a mean-field microkinetic model on rev-vdW-DF2 (worse than guessing on published processes) run on TiSi2 growth on silicon-terminated C49-TiSi2(021) (indexed with a < c < b) by thermal ALD with sequential TiCl4 and SiH3CH3 pulses, doses: 10 Pa for 2 s then 100 Pa for 10 s, with 5 s purges (remark: this model missed its lab check; saturation is unsure, as dense layers rebuild the surface; no growth of TiSi2, with solid TiC favoured; that may be false, as this functional puts deposition too far uphill) finished: net growth per cycle of silicon at a deposition temperature of 100 °C = 0.00 atoms/nm², net growth per cycle of titanium at a deposition temperature of 100 °C = 0.00 atoms/nm²